First-principles data

According to PET-OMat-S (machine-learned potential), CsCl-type MgLa (remark: without LO-TO splitting) has a highest phonon wavenumber at q = 0 (without LO–TO splitting) of 193 cm-1.
At the PBE level, HfVO4 [Cmmm, no. 65] shows an average DOS within approximately ±0.2 eV of the Fermi level of 0.499 states/eV per atom, a spin polarization around the Fermi energy of 100 % and a maximum atom-resolved spin moment of 1.028 μB.
At the PBEsol level, LiCuIBr [R3m, no. 160] (remark: doubtful) shows a harmonic average of the effective mass of holes over crystal directions of 0.847 m_e.
At the SevenNet-l3i5 (machine-learned potential) level, Au2PbPSb [Amm2, no. 38] (biaxially strained by +1.5% in the (001) plane) shows a strain energy of 0.659 meV/atom and a mean in-plane normal stress in the tension-positive convention of 0.234 GPa.
At the PBEsol level, RuCoPdSi6 [I4mm, no. 107] shows a cell volume per atom of 14.4 A^3/atom.
At the PBE+D3(BJ) level, WMoS4 [Pm, no. 6] (biaxially strained by -0.5% in the (001) plane) (remark: doubtful) shows an effective mass of electrons of 0.57 m_e.
According to PBEsol, InGa2Bi3 [P3m1] (+1.6% biaxial strain in the (0001) plane, other dimensions held) has an average nearest-neighbour interatomic distance of 2.791 Å, a shortest center-to-vertex distance in the Bi coordination polyhedron of 2.759 Å and a longest Bi–X distance (X = first-shell neighbor) of 2.925 Å.
At the PBEsol level, MgCdTe2 [P3m1, no. 156] (biaxially strained by +0.75% in the (0001) plane) shows an effective mass of electrons of 0.11 m_e.
At the PBE level, Tb3Ni3Bi4 [I-43d, no. 220] shows a cell volume per atom of 22.9 A^3/atom.
According to PBE, L12 Pd3Au (biaxially strained by -2% in the (110) plane) has a cell volume per atom of 15.7 A^3/atom.
At the PBE level, Hf2Ti2CN3 [Pmm2, no. 25] shows an E_f of -1.50 eV atom⁻¹.
According to r2SCAN, ScAuSn [F-43m, no. 216] (using the LuAuSn cell parameters) has a calculated lowest direct band-gap energy E_dir of 1.269 eV.